Computed values

Eu₂Co₃RuSi₄ (space group C222) was studied in r2SCAN, where its formation energy referenced to the I4/mmm phases of EuRu₂Si₂ and EuCo₂Si₂ equals 1.482 meV/atom, its Poisson's ratio (Voigt–Reuss–Hill average) equals 0.191, its polycrystalline longitudinal sound velocity equals 5.485 km/s, its transverse sound velocity v_t of the polycrystalline aggregate equals 3.389 km/s and its θ_D from the mean sound velocity equals 443.3 K.